With PBEsol on HSE06 geometries, we obtain for Nb on Al's site in α-Al2O3 (space group R-3c) (charge -1, spin 3/2, about C3 symmetry, nucleus: Al with 6 O at 1.81 to 1.98 Å, 3.55 Å from the atom with the most spin, mean of 3 alike) (remark: the isotropic part lacks core polarization) an a_iso(²⁷Al) of 8.75 MHz and a ²⁷Al dipolar hyperfine coupling b (A∥ = a_iso + 2b) of 0.57 MHz.

Calculations on an O atom (of a hydroxyl; neighbours Ga at 1.88 Å (which has 4 O), Ga at 1.94 Å (5 O); H at 0.976 Å; 0.98 Å from the defect) at interstitial H (charge +1; as a hydroxyl; nearest metals Ga at 2.4 Å, Ga at 2.5 Å, Ga at 3.0 Å, Ga at 3.1 Å and Ga at 3.2 Å) in amorphous Ga₂O₃ (broadening of 1 eV, energy axis shifted so the ZnO peak matches experiment) with r2SCAN with a full core hole (remark: such values missed their lab check; a learned potential made the glass) yield a X-ray absorption onset E_onset at the O K edge (0.25 Mb criterion) of 534.54 eV, an E_centroid (O K-edge XAS, 528–548 eV) of 539.58 eV, an energy position of peak 1 of 2 in the O K-edge X-ray absorption near-edge structure of 537.4 eV and an O K-edge NEXAFS peak energy (2nd peak out of 2) of 540.8 eV.